First-principles data

Task: estimate the GGA-PBE result for a 2D form of chromium silicon tritelluride.
Answer: ionization energy 4.99 eV

Q: What does GGA-PBEsol give for a 2D form of Br3 Cl1 In4?
A: The ionization energy is 4.74 eV.

Task: estimate the GGA-PBEsol result for a neutral vacancy on the Se sublattice in a sheet of Ga1 In1 S1 Se1 (36-site supercell) (remark: doubtful).
Answer: ionization energy 5.59 eV

Q: What does HSE give for a 2D form of Ag1 P2 S6 Sc1 (space group P-31c) (1 monolayer)?
A: The ionization energy is 6.79 eV.

Task: estimate the HSE06@PBE result for the (010) surface of ZrHfO4 (space group P21/m) (3.4 Å film).
Answer: ionization energy 8.44 eV

Task: estimate the optB88-vdW result for a 2D form of Bi1 S1 Sb1 Te2.
Answer: ionization energy 5.31 eV

Task: estimate the GGA-PBE result for a (100)-oriented Nb1 O4 V1 surface (space group Imm2) (4.0 Å thick).
Answer: ionization energy 4.22 eV

Q: What does r²SCAN give for a 2D form of GST-124 (space group R3m) (1 monolayer) (remark: doubtful)?
A: The ionization energy is 4.67 eV.

Q: What does WC give for the (010) surface of Sc2TiSiO7 (space group Cm) (4.3 Å film)?
A: The ionization energy is 5.31 eV.

Q: What does HSE give for a (110)-oriented diamond cubic elemental silicon surface (space group Fd-3m) (H-terminated 9.6 Å slab)?
A: The ionization energy is 5.10 eV.

Task: estimate the PBE0+D3(BJ) result for the (100) surface of Y2ScInN4 (space group I-4m2) (7.2 Å film).
Answer: ionization energy 4.50 eV

Task: estimate the r²SCAN result for a 2D form of Se1 Te1 W1 (remark: doubtful).
Answer: ionization energy 4.76 eV

Task: estimate the rev-vdW-DF2 result for the (010) surface of Ta2O5 (space group Pmmn) (13.0 Å film).
Answer: ionization energy 5.80 eV

Task: estimate the GGA-PBEsol result for a 2D form of S3 Se1 Sn4 (space group Pm) (1 monolayer).
Answer: ionization energy 4.34 eV

Task: estimate the GGA-PBEsol result for a sheet of BiVC2 (remark: doubtful).
Answer: ionization energy 5.92 eV

Q: What does PBE+D3(BJ) give for a (11-20)-oriented film of zinc monoselenide (roughly 8 angstroms thick)?
A: The ionization energy is 5.89 eV.